r2SCAN+rVV10 gives the reaction O-H* + Ta(OEt)5 → O-Ta(OEt)4* + EtOH (first ligand exchange) on α-Al2O3(0001) hydroxylated to 15.3 bridging OH/nm² (calculated in a cell of 1.37 square nanometers) (remark: crowded by its periodic images; charges from the smooth valence density) an effective Bader charge at the TS geometry of the Ta atom taking part in the reaction of 2.98 e.